First-principles data

compound & space group & case & method & result \\
\hline
Y3AlC3 & Pmma & - & r²SCAN+rVV10 & modulus of elasticity in shear 55.3 GPa; Young's modulus (Y) 138 GPa; Poisson ratio (ν) 0.24; density ρ 4.39 g/cm^3; bulk modulus under hydrostatic loading 88.1 GPa; universal anisotropic index 0.10 \\
ordered SrAu$_{2}$Sn$_{0.5}$Ge$_{1.5}$ & P$\bar{4}$m2 & 119Sn Mössbauer resonance & r2SCAN meta-GGA & isomer shift (IS) at the Sn site relative to CaSnO$_{3}$ or SnO$_{2}$ 2.11 mm/s; quadrupole splitting (QS) at the Sn site 0.95 mm/s; V$_{zz}$(Sn) -11.4 ×10²¹ V/m²; EFG asymmetry parameter η at the Sn site 0.00 \\
LiYS$_{2}$ & R$\bar{3}$m & - & HSE06 hybrid DFT & calculated E$_{g}$ 2.90 eV \\
Ca3Ga2Sn2SiO12 & I41/acd & - & r²SCAN shifted to the HSE06 gap & long-wavelength limit of the optical refractive index n$_{∞}$ 1.81; electronic dielectric constant 3.26; refractive index at 589 nm 1.83; long-wavelength refractive-index anisotropy 0.001; Δn at 589 nm 0.001; Abbe number (ν$_{d}$) 48 \\
Ca$_{6}$P$_{2}$NCl$_{3}$ & C2/m & - & r2SCAN meta-GGA & calculated E$_{g}$ 2.04 eV \\
La$_{2}$Co$_{2}$O$_{5}$ & Pnma & - & r²SCAN+U & nearest-neighbour Co–O distance 1.95 Å; nearest-neighbour La–O distance 2.38 Å \\
Sr$_{2}$Au$_{3}$Zn$_{2}$ & Cmcm & - & r2SCAN meta-GGA & nearest-neighbour Au–Zn distance 2.65 Å; nearest-neighbour Sr–Au distance 3.17 Å \\
Sc$_{2}$SiO$_{4}$(CO$_{3}$) & P$\bar{1}$ & - & r²SCAN shifted to the HSE06 gap & refractive index n at 20° from [010] (λ = 589 nm) 1.82; n (λ = 589 nm, E at 23° to c) 1.90; index of refraction at 589 nm approximately perpendicular to the bc-plane 1.92 \\